Computed values

Crystal  Space group  System  Method  Remark  300 K lattice thermal conductivity k⊥c [W/mK]  c-axis lattice thermal conductivity κL at room temperature [W/mK]
4H-SiC  P63mc  interstitial H, 4H polytype, charge +1, no free-carrier scattering, 1e20 defects/cm³  HSE06 (partly with r2SCAN force constants) + T-matrix and Boltzmann transport  the same calculation in r2SCAN missed its lab check on dopants that give free carriers; the defect's scattering is probably a little low; rough, as an atom is too loosely held to be harmonic  258  208